First-principles data

HSE03 predicts that C_N (site 1 of 2) in Li₄H₃ZnN₃ (Imm2) (8.33% C) has a calculated largest energy gap near the Fermi level of 1.536 eV, a calculated occupied-unoccupied gap of 1.078 eV, a total spin moment per cell of 1 Bohr magnetons and a largest atomic spin magnetic moment of 0.371 Bohr magnetons.

MACE-MPA-0 (machine-learned potential) predicts that MoReS₂Te₂ (Imm2) has a heat of formation of -0.52 eV per atom.